| crystal | space group | system | method | E_vac − EF [eV] |
|---|---|---|---|---|
| tetragonal AgSn₅Sb₄(100) surface | I4/mmm | d_slab = 9.0 Å | GGA-PBEsol | 4.4 |
| tetragonal Nb₇Ru(100) surface | I4/mmm | d_slab = 4.6 Å | HSE | 4.4 |